Simulation summary

We ran PBEsol on HSE06 geometries on substitutional yttrium in diamond (C) (charge 0, spin 1/2, about Cs symmetry, nucleus: C with 4 C at 1.50 to 1.59 Å and 1 Y at 2.39 Å, 1.5 Å from the atom with the most spin, mean of 2 alike) and found that its ¹³C isotropic hyperfine parameter a_iso is -8.48 MHz, its ¹³C anisotropic hyperfine parameter b (A∥ = a + 2b) is 1.21 MHz and its N↑ − N↓ in the atom's Voronoi cell is 0.005 electrons.
We ran DD-PBE0 on HSE06 geometries on the magnesium–fluorine complex (Mg_Si–F_C) in 4H-CSi (4H polytype, charge 0, spin 1/2, on the hexagonal site of C and the quasi-cubic site of Si, about C1 symmetry, nucleus: C with 4 Si at 1.85 to 1.90 Å, 1.85 Å from the atom with the most spin) (remark: this charge is never the stable one) and found that its ¹³C isotropic hyperfine parameter a_iso is 11.7 MHz, its ¹³C anisotropic hyperfine parameter b (A∥ = a + 2b) is 4.75 MHz and its N↑ − N↓ in the atom's Voronoi cell is 0.050 electrons.